Compound & Symmetry & System & Theory & Trapping energy [eV] & Level position below the CBM [eV] & Lattice distortion energy [eV] \\
\hline
Sr3P6O6N8 & P-3 & self-trapped electron & r2SCAN & 1.40 & 5.08 & 3.68 \\